According to AM05, In₂Ga₃P₃Te₃ (Pmm2) has a density of states within about 0.4 eV of the Fermi energy of 0.107 states/eV per atom.
At the DFT (r2SCAN) level, BaAlAs₂O₈ (P-3m1) shows a volume of 14.8 Å³/atom.
According to PET-OMAD-S (machine-learned potential), MgZn₅O₆ (P31m) has an isotropic aggregate VS of 2.760 km s⁻¹ and a Debye temperature from elastic constants of 406.4 K.
According to rSCAN, Zr₂Sn (I4/mmm) has a density of states within about 0.2 eV of the Fermi energy of 0.543 states/eV per atom and an average vF of 2.938 10⁵ m/s.